Relaxed structures from a DFT study of interstitial O at the threading edge (a-type) dislocation in GaN (P63mc)

They can include metastable forms and reference structures, such as a clean host or a free molecule. Learned potentials proposed many of the starting structures, and made any amorphous part.

The defect in the dipole's cell (Ga340N340O, charge -1, net moment 1 μB), relaxed in r2SCAN:
681
Lattice="27.1075 0 -0.0001 1.6682 27.6389 -0.0003 0 0 10.3674" pbc="T T T"
Ga 18.018 8.398 0.001
Ga 14.917 8.498 0.003
Ga 11.889 8.694 0.003
Ga 16.54 11.236 0.005
Ga 19.598 11.157 0.002
Ga 13.541 11.437 0.001
Ga 18.078 13.957 0.006
Ga 15.093 14.178 0.001
Ga 12.13 14.441 0.001
Ga 9.11 14.615 -0.001
Ga 19.593 16.648 -0.001
Ga 13.68 17.175 0.005
Ga 10.653 17.345 0.002
Ga 7.577 17.415 -0.001
Ga 18.229 19.512 0.002
Ga 20.956 19.491 0.017
Ga 15.328 19.91 -0.001
Ga 12.275 20.072 -0.001
Ga 9.161 20.162 0
Ga 21.632 22.432 0.037
Ga 17.43 22.517 0.02
Ga 19.518 25.055 -0.001
Ga 22.968 25.184 0.002
N 18.984 21.291 0.13
N 21.15 8.392 1.948
N 24.284 8.472 1.946
N 27.382 8.633 1.942
N 11.884 8.715 1.945
N 3.286 8.853 1.929
N 9.049 9.113 1.903
N 6.103 9.224 1.885
N 16.548 11.25 1.945
N 19.599 11.168 1.942
N 22.663 11.212 1.939
N 25.696 11.375 1.939
N 13.552 11.456 1.944
N 1.586 11.588 1.934
N 10.624 11.758 1.931
N 4.528 11.858 1.92
N 7.594 11.928 1.921
N 21.115 13.943 1.929
N 18.086 13.97 1.938
N 24.113 14.119 1.933
N 15.108 14.191 1.942
N 27.102 14.336 1.934
N 12.149 14.463 1.941
N 2.982 14.552 1.932
N 9.122 14.631 1.936
N 6.04 14.659 1.933
N 19.58 16.651 1.918
N 22.542 16.845 1.922
N 16.643 16.898 1.937
N 25.514 17.083 1.929
N 13.692 17.19 1.947
N 1.418 17.272 1.934
N 4.483 17.392 1.938
N 7.578 17.422 1.94
N 10.66 17.358 1.942
O 18.164 19.431 1.948
N 20.875 19.576 1.9
N 23.832 19.82 1.915
N 15.339 19.899 1.944
N 26.875 19.98 1.932
N 2.876 20.106 1.94
N 12.269 20.078 1.943
N 6.016 20.171 1.944
N 9.157 20.163 1.946
N 21.646 22.424 1.934
N 24.945 22.596 1.938
N 14.12 22.711 1.947
N 28.221 22.751 1.944
N 4.374 22.863 1.949
N 16.176 0.198 1.967
N 19.527 0.15 1.962
N 22.918 0.262 1.96
N 12.761 0.407 1.965
N 26.311 0.411 1.957
N 2.594 0.572 1.96
N 9.351 0.626 1.968
N 5.981 0.693 1.967
N 17.871 2.892 1.96
N 21.184 2.895 1.959
N 14.541 2.986 1.964
N 24.533 2.996 1.957
N 0.801 3.142 1.958
N 11.138 3.193 1.969
N 4.216 3.319 1.964
N 7.678 3.44 1.979
N 19.542 5.618 1.956
N 16.284 5.664 1.96
N 22.803 5.654 1.955
N 12.989 5.798 1.966
N 26.092 5.766 1.955
N 2.313 5.934 1.958
N 9.593 6.067 1.977
N 5.732 6.208 1.968
N 18.017 8.404 1.95
N 14.914 8.51 1.951
N 17.375 22.473 1.966
N 7.621 22.902 1.952
N 10.864 22.855 1.953
N 19.512 25.01 1.973
N 22.992 25.171 1.966
N 16.036 25.263 1.958
N 26.394 25.33 1.952
N 2.648 25.482 1.954
N 12.639 25.484 1.96
N 5.985 25.595 1.957
N 9.303 25.601 1.96
Ga 19.007 21.31 2.346
Ga 23.312 21.622 2.546
Ga 16.193 2.05 2.59
Ga 19.524 1.999 2.588
Ga 22.879 2.094 2.589
Ga 12.804 2.248 2.594
Ga 26.252 2.24 2.589
Ga 2.543 2.409 2.591
Ga 9.375 2.48 2.598
Ga 5.964 2.552 2.595
Ga 17.902 4.733 2.591
Ga 21.178 4.736 2.589
Ga 14.61 4.827 2.593
Ga 24.473 4.83 2.588
Ga 0.691 4.972 2.588
Ga 11.243 5.028 2.6
Ga 4.093 5.157 2.591
Ga 7.724 5.295 2.638
Ga 16.428 7.502 2.596
Ga 19.578 7.457 2.593
Ga 22.74 7.493 2.591
Ga 13.319 7.626 2.598
Ga 25.89 7.6 2.59
Ga 1.878 7.75 2.589
Ga 10.289 7.839 2.601
Ga 4.867 7.954 2.588
Ga 18.051 10.237 2.596
Ga 21.143 10.226 2.593
Ga 14.988 10.348 2.598
Ga 24.227 10.309 2.591
Ga 27.266 10.474 2.588
Ga 11.986 10.558 2.595
Ga 3.152 10.686 2.585
Ga 9.066 10.918 2.593
Ga 6.073 11 2.586
Ga 19.596 12.99 2.594
Ga 22.66 13.04 2.588
Ga 16.54 13.076 2.599
Ga 25.67 13.217 2.585
Ga 13.55 13.297 2.595
Ga 1.554 13.429 2.584
Ga 10.591 13.578 2.594
Ga 4.535 13.664 2.589
Ga 7.574 13.727 2.592
Ga 18.056 15.775 2.603
Ga 21.119 15.752 2.582
Ga 15.085 16.019 2.6
Ga 24.094 15.959 2.581
Ga 27.075 16.18 2.582
Ga 12.129 16.295 2.596
Ga 2.98 16.377 2.587
Ga 6.037 16.477 2.59
Ga 9.104 16.451 2.593
Ga 19.643 18.407 2.621
Ga 22.424 18.702 2.551
Ga 25.4 18.927 2.573
Ga 13.739 19.035 2.594
Ga 1.352 19.106 2.582
Ga 4.46 19.221 2.586
Ga 10.692 19.189 2.593
Ga 7.585 19.251 2.59
Ga 15.689 21.72 2.609
Ga 26.621 21.802 2.571
Ga 2.769 21.935 2.58
Ga 12.456 21.908 2.587
Ga 6.005 22.003 2.585
Ga 9.23 21.995 2.587
Ga 21.31 24.166 2.586
Ga 17.697 24.282 2.596
Ga 24.735 24.413 2.572
Ga 14.288 24.539 2.584
Ga 28.109 24.576 2.58
Ga 4.338 24.696 2.584
Ga 7.643 24.738 2.587
Ga 10.945 24.69 2.587
Ga 19.515 26.889 2.585
Ga 22.916 26.992 2.588
Ga 16.097 27.099 2.589
Ga 26.315 27.155 2.585
Ga 2.599 27.313 2.587
Ga 12.686 27.324 2.59
Ga 5.976 27.437 2.588
Ga 9.321 27.446 2.59
Ga 7.542 8.417 2.719
Ga 16.608 18.678 2.657
N 18.829 21.323 4.317
N 26.251 2.272 4.549
N 21.18 4.753 4.547
N 24.469 4.847 4.545
N 0.683 4.993 4.546
N 16.434 7.501 4.542
N 19.579 7.459 4.541
N 22.738 7.494 4.538
N 13.332 7.618 4.539
N 25.879 7.596 4.534
N 1.853 7.737 4.527
N 10.313 7.817 4.531
N 4.825 7.927 4.515
N 7.529 8.131 4.52
N 18.047 10.229 4.538
N 21.143 10.217 4.535
N 14.982 10.334 4.538
N 24.231 10.295 4.532
N 11.976 10.539 4.536
N 27.271 10.453 4.529
N 3.158 10.667 4.523
N 9.047 10.87 4.514
N 6.083 10.963 4.502
N 19.592 12.979 4.531
N 22.667 13.02 4.525
N 16.53 13.066 4.536
N 25.686 13.189 4.526
N 13.537 13.279 4.537
N 1.571 13.404 4.527
N 4.549 13.641 4.52
N 10.574 13.55 4.528
N 7.571 13.704 4.52
N 21.123 15.733 4.51
N 18.058 15.778 4.529
N 24.117 15.919 4.517
N 15.093 16.019 4.541
N 27.095 16.151 4.525
N 12.12 16.272 4.535
N 2.994 16.358 4.527
N 9.099 16.434 4.531
N 6.042 16.462 4.529
N 19.611 18.449 4.509
N 22.509 18.619 4.482
N 25.438 18.893 4.516
N 13.75 19.009 4.537
N 1.369 19.091 4.529
N 4.468 19.213 4.534
N 7.587 19.243 4.537
N 10.693 19.175 4.539
N 23.414 21.599 4.523
N 26.64 21.804 4.536
N 2.776 21.941 4.54
N 12.452 21.906 4.547
N 6.008 22.009 4.543
N 9.23 21.998 4.545
N 24.74 24.444 4.542
N 28.111 24.603 4.544
N 4.341 24.717 4.547
N 7.644 24.755 4.549
N 26.317 27.19 4.548
N 2.601 27.346 4.549
N 19.528 2.025 4.554
N 16.19 2.079 4.556
N 22.877 2.115 4.551
N 12.798 2.284 4.559
N 2.542 2.441 4.555
N 9.369 2.508 4.567
N 5.965 2.575 4.565
N 17.905 4.75 4.55
N 14.612 4.848 4.554
N 11.242 5.058 4.563
N 4.086 5.183 4.555
N 7.702 5.312 4.592
N 16.712 18.732 4.557
N 15.673 21.715 4.553
N 21.282 24.157 4.568
N 17.707 24.351 4.55
N 14.283 24.57 4.551
N 10.942 24.708 4.551
N 19.517 26.924 4.559
N 22.906 27.003 4.557
N 16.088 27.142 4.555
N 12.678 27.358 4.557
N 5.978 27.463 4.554
N 9.318 27.47 4.556
Ga 21.592 22.263 5.148
Ga 16.173 0.218 5.178
Ga 19.526 0.166 5.179
Ga 22.906 0.271 5.179
Ga 12.763 0.434 5.182
Ga 26.306 0.44 5.179
Ga 2.593 0.601 5.18
Ga 9.352 0.646 5.182
Ga 5.981 0.713 5.181
Ga 17.873 2.906 5.18
Ga 21.185 2.911 5.179
Ga 14.541 3.007 5.181
Ga 24.527 3.014 5.178
Ga 0.797 3.169 5.178
Ga 11.138 3.222 5.182
Ga 4.215 3.353 5.177
Ga 7.677 3.449 5.181
Ga 19.545 5.625 5.18
Ga 16.29 5.67 5.181
Ga 22.801 5.663 5.178
Ga 12.997 5.806 5.178
Ga 26.084 5.775 5.174
Ga 2.305 5.943 5.167
Ga 9.591 6.082 5.174
Ga 5.743 6.246 5.164
Ga 18.019 8.399 5.185
Ga 21.151 8.389 5.182
Ga 14.918 8.5 5.187
Ga 24.282 8.465 5.179
Ga 27.375 8.617 5.178
Ga 11.89 8.695 5.187
Ga 3.272 8.83 5.175
Ga 9.01 9.056 5.17
Ga 6.119 9.171 5.157
Ga 16.543 11.241 5.189
Ga 19.599 11.16 5.186
Ga 22.669 11.201 5.181
Ga 13.543 11.44 5.187
Ga 25.704 11.357 5.178
Ga 1.592 11.567 5.176
Ga 10.601 11.73 5.181
Ga 4.541 11.832 5.175
Ga 7.588 11.904 5.177
Ga 21.122 13.937 5.182
Ga 18.085 13.971 5.19
Ga 24.127 14.098 5.175
Ga 15.1 14.185 5.191
Ga 27.114 14.313 5.175
Ga 12.132 14.441 5.186
Ga 2.995 14.533 5.178
Ga 6.043 14.645 5.18
Ga 9.112 14.615 5.183
Ga 19.61 16.678 5.179
Ga 22.558 16.824 5.165
Ga 16.66 16.914 5.211
Ga 25.524 17.06 5.171
Ga 13.686 17.175 5.189
Ga 1.426 17.257 5.177
Ga 10.657 17.345 5.187
Ga 4.488 17.383 5.181
Ga 7.578 17.414 5.183
Ga 21.007 19.593 5.156
Ga 18.296 19.675 5.174
Ga 23.849 19.79 5.156
Ga 15.339 19.908 5.198
Ga 26.878 19.973 5.172
Ga 2.877 20.104 5.178
Ga 12.282 20.072 5.187
Ga 6.019 20.171 5.181
Ga 9.163 20.161 5.184
Ga 17.491 22.474 5.164
Ga 24.942 22.613 5.164
Ga 14.14 22.728 5.191
Ga 28.217 22.767 5.173
Ga 4.374 22.876 5.178
Ga 7.625 22.913 5.181
Ga 10.873 22.865 5.182
Ga 19.507 25.029 5.178
Ga 22.959 25.139 5.174
Ga 16.049 25.285 5.19
Ga 26.382 25.355 5.175
Ga 2.644 25.508 5.178
Ga 12.648 25.505 5.18
Ga 5.986 25.615 5.179
Ga 9.306 25.618 5.181
N 19.528 0.149 7.148
N 16.175 0.204 7.148
N 22.91 0.247 7.142
N 12.757 0.417 7.149
N 26.308 0.408 7.14
N 2.593 0.571 7.144
N 17.873 2.893 7.144
N 21.185 2.894 7.142
N 14.54 2.989 7.148
N 24.53 2.991 7.141
N 0.8 3.14 7.142
N 4.215 3.319 7.148
N 19.543 5.618 7.14
N 16.285 5.665 7.144
N 22.803 5.653 7.138
N 12.989 5.8 7.149
N 26.091 5.764 7.138
N 2.313 5.933 7.142
N 18.017 8.405 7.134
N 21.15 8.392 7.131
N 14.914 8.513 7.134
N 24.284 8.47 7.129
N 27.383 8.631 7.126
N 11.886 8.718 7.129
N 3.286 8.852 7.113
N 9.05 9.115 7.086
N 6.104 9.224 7.068
N 19.6 11.169 7.126
N 22.665 11.208 7.122
N 16.55 11.255 7.128
N 25.698 11.371 7.122
N 13.556 11.465 7.129
N 1.587 11.587 7.118
N 10.625 11.76 7.114
N 4.529 11.858 7.104
N 7.595 11.929 7.105
N 21.121 13.939 7.113
N 18.089 13.976 7.121
N 24.119 14.109 7.115
N 15.12 14.217 7.13
N 27.104 14.333 7.118
N 12.152 14.466 7.124
N 2.984 14.552 7.115
N 9.124 14.632 7.119
N 6.042 14.659 7.116
N 19.605 16.631 7.091
N 22.561 16.821 7.099
N 16.681 16.965 7.142
N 25.522 17.079 7.113
N 13.698 17.198 7.129
N 1.423 17.273 7.118
N 4.486 17.393 7.122
N 7.581 17.422 7.124
N 10.665 17.357 7.127
N 20.994 19.493 7.084
N 18.356 19.725 7.127
N 23.863 19.808 7.097
N 15.342 19.922 7.13
N 26.89 19.982 7.114
N 2.881 20.107 7.123
N 12.28 20.075 7.13
N 6.02 20.171 7.128
N 9.162 20.162 7.13
N 21.527 22.35 7.132
N 17.41 22.517 7.084
N 24.927 22.594 7.124
N 14.123 22.717 7.144
N 28.217 22.751 7.129
N 4.374 22.863 7.133
N 7.622 22.902 7.136
N 10.866 22.854 7.139
N 22.97 25.13 7.141
N 26.388 25.324 7.136
N 2.646 25.481 7.137
N 12.637 25.488 7.144
N 5.985 25.594 7.141
N 9.302 25.601 7.144
N 9.349 0.629 7.152
N 5.981 0.693 7.151
N 11.136 3.197 7.152
N 7.677 3.441 7.163
N 9.593 6.069 7.161
N 5.732 6.208 7.152
N 19.517 25.027 7.152
N 16.027 25.288 7.151
Ga 19.584 18.403 7.729
Ga 20.07 21.085 7.711
Ga 23.347 21.589 7.744
Ga 15.773 21.75 7.729
Ga 17.708 24.252 7.744
Ga 19.526 1.999 7.772
Ga 16.193 2.054 7.773
Ga 22.876 2.086 7.771
Ga 26.251 2.238 7.773
Ga 12.802 2.253 7.777
Ga 2.542 2.408 7.775
Ga 9.374 2.482 7.781
Ga 5.964 2.552 7.779
Ga 17.903 4.734 7.775
Ga 21.178 4.735 7.773
Ga 14.61 4.829 7.776
Ga 24.472 4.826 7.772
Ga 0.691 4.971 7.771
Ga 11.242 5.031 7.783
Ga 4.093 5.157 7.775
Ga 7.723 5.296 7.822
Ga 16.429 7.503 7.779
Ga 19.578 7.457 7.777
Ga 22.74 7.492 7.775
Ga 13.319 7.628 7.782
Ga 25.89 7.598 7.774
Ga 1.879 7.749 7.773
Ga 10.29 7.841 7.784
Ga 4.868 7.954 7.772
Ga 18.051 10.239 7.779
Ga 21.143 10.226 7.776
Ga 24.228 10.307 7.774
Ga 14.99 10.352 7.781
Ga 27.268 10.472 7.772
Ga 11.99 10.564 7.778
Ga 3.154 10.685 7.769
Ga 9.067 10.919 7.777
Ga 6.074 11 7.77
Ga 19.597 12.992 7.776
Ga 22.663 13.034 7.772
Ga 16.543 13.084 7.78
Ga 25.675 13.21 7.769
Ga 13.56 13.311 7.777
Ga 1.557 13.427 7.768
Ga 10.595 13.58 7.778
Ga 4.537 13.664 7.772
Ga 7.576 13.727 7.775
Ga 21.13 15.745 7.77
Ga 18.063 15.786 7.779
Ga 24.111 15.94 7.763
Ga 15.115 16.065 7.778
Ga 27.083 16.176 7.766
Ga 12.139 16.3 7.778
Ga 2.983 16.377 7.771
Ga 6.039 16.477 7.774
Ga 9.108 16.452 7.777
Ga 22.511 18.637 7.759
Ga 16.78 18.842 7.758
Ga 25.43 18.922 7.761
Ga 13.772 19.041 7.777
Ga 1.362 19.106 7.767
Ga 4.464 19.222 7.771
Ga 10.701 19.19 7.774
Ga 7.589 19.251 7.773
Ga 26.622 21.799 7.757
Ga 2.769 21.935 7.765
Ga 12.468 21.906 7.768
Ga 6.006 22.003 7.769
Ga 9.233 21.995 7.771
Ga 21.277 24.192 7.757
Ga 24.731 24.411 7.763
Ga 14.293 24.544 7.763
Ga 28.108 24.576 7.765
Ga 4.338 24.696 7.768
Ga 7.644 24.738 7.77
Ga 10.947 24.689 7.769
Ga 19.51 26.897 7.767
Ga 22.908 26.975 7.765
Ga 16.094 27.11 7.771
Ga 26.313 27.151 7.769
Ga 2.598 27.312 7.77
Ga 12.686 27.327 7.772
Ga 5.976 27.437 7.772
Ga 9.321 27.446 7.773
Ga 7.543 8.418 7.903
N 19.527 2.031 9.737
N 16.188 2.085 9.739
N 22.881 2.124 9.732
N 12.797 2.285 9.743
N 26.252 2.273 9.732
N 2.543 2.441 9.738
N 5.965 2.575 9.749
N 14.611 4.85 9.737
N 17.905 4.752 9.734
N 21.18 4.755 9.731
N 24.471 4.85 9.728
N 0.683 4.994 9.73
N 11.241 5.058 9.747
N 4.086 5.183 9.739
N 16.434 7.501 9.725
N 19.579 7.459 9.724
N 22.738 7.495 9.722
N 13.331 7.618 9.722
N 25.88 7.597 9.717
N 1.853 7.737 9.711
N 10.313 7.817 9.715
N 4.825 7.927 9.699
N 7.529 8.131 9.703
N 18.046 10.227 9.721
N 21.144 10.217 9.718
N 14.979 10.332 9.721
N 24.231 10.295 9.715
N 11.973 10.538 9.718
N 27.271 10.454 9.713
N 3.157 10.667 9.707
N 9.046 10.869 9.698
N 6.082 10.963 9.685
N 19.591 12.975 9.713
N 22.668 13.018 9.709
N 16.524 13.058 9.718
N 25.686 13.19 9.71
N 13.531 13.276 9.718
N 1.57 13.405 9.71
N 4.548 13.642 9.704
N 10.572 13.55 9.712
N 7.57 13.704 9.704
N 21.12 15.729 9.699
N 18.045 15.758 9.709
N 24.114 15.919 9.701
N 15.075 16.011 9.717
N 27.092 16.153 9.709
N 12.116 16.272 9.719
N 2.992 16.359 9.711
N 9.097 16.434 9.715
N 6.04 16.462 9.712
N 19.566 18.398 9.662
N 22.493 18.617 9.682
N 16.672 18.721 9.708
N 25.422 18.899 9.704
N 13.743 19.012 9.724
N 1.362 19.092 9.714
N 4.464 19.213 9.718
N 7.585 19.243 9.72
N 10.689 19.175 9.721
N 20.227 21.236 9.683
N 23.362 21.605 9.704
N 15.72 21.718 9.721
N 26.626 21.804 9.718
N 2.771 21.941 9.724
N 12.462 21.905 9.731
N 6.007 22.009 9.726
N 9.233 21.998 9.729
N 17.72 24.33 9.731
N 21.297 24.264 9.728
N 24.734 24.448 9.728
N 14.287 24.57 9.735
N 28.11 24.602 9.727
N 4.34 24.717 9.73
N 10.944 24.708 9.734
N 7.644 24.755 9.733
N 19.509 26.94 9.743
N 22.917 27.03 9.732
N 16.091 27.146 9.741
N 26.317 27.191 9.731
N 2.601 27.345 9.733
N 12.679 27.357 9.741
N 5.978 27.463 9.738
N 9.319 27.47 9.74
N 9.369 2.508 9.751
N 7.702 5.312 9.776
Ga 5.743 6.246 10.348
Ga 6.118 9.171 10.341
Ga 16.172 0.227 10.364
Ga 19.527 0.174 10.361
Ga 22.912 0.284 10.363
Ga 12.762 0.435 10.366
Ga 26.307 0.441 10.363
Ga 2.593 0.601 10.364
Ga 9.352 0.646 10.365
Ga 5.981 0.712 10.365
Ga 17.872 2.909 10.363
Ga 21.186 2.914 10.362
Ga 14.54 3.01 10.365
Ga 24.53 3.018 10.361
Ga 0.797 3.169 10.361
Ga 11.138 3.221 10.366
Ga 4.215 3.353 10.361
Ga 7.677 3.449 10.365
Ga 19.545 5.626 10.364
Ga 16.29 5.671 10.364
Ga 22.802 5.664 10.361
Ga 12.996 5.806 10.362
Ga 26.085 5.776 10.358
Ga 2.305 5.944 10.351
Ga 9.591 6.082 10.357
Ga 21.151 8.388 10.366
Ga 24.283 8.465 10.363
Ga 27.375 8.618 10.362
Ga 3.272 8.831 10.359
Ga 9.009 9.056 10.354
Ga 22.669 11.2 10.366
Ga 25.704 11.357 10.363
Ga 1.592 11.567 10.36
Ga 10.6 11.73 10.364
Ga 4.54 11.832 10.358
Ga 7.587 11.904 10.361
Ga 21.121 13.931 10.365
Ga 24.126 14.098 10.362
Ga 27.113 14.315 10.359
Ga 2.994 14.533 10.362
Ga 6.042 14.645 10.364
Ga 22.556 16.816 10.363
Ga 16.639 16.891 10.365
Ga 25.52 17.062 10.356
Ga 1.424 17.258 10.362
Ga 4.486 17.383 10.365
Ga 23.829 19.798 10.353
Ga 26.869 19.974 10.359
Ga 2.873 20.104 10.363
Ga 6.017 20.172 10.365
Ga 24.921 22.61 10.354
Ga 14.15 22.726 10.355
Ga 28.209 22.766 10.358
Ga 4.371 22.876 10.361
Ga 7.625 22.913 10.364
Ga 10.877 22.865 10.364
Ga 16.048 25.292 10.358
Ga 26.381 25.355 10.361
Ga 2.643 25.507 10.362
Ga 12.648 25.504 10.363
Ga 5.986 25.614 10.363
Ga 9.307 25.618 10.364
